Simulation summary

wurtzite aluminum arsenide by GGA-PBEsol -> static dielectric constant 11.5 [experiment: AlAs (zincblende, F-43m): static permittivity = 10.1 (300 K)]
VCl3, sheet by r2SCAN meta-GGA -> maximum atom-resolved spin moment 1.956 Bohr magnetons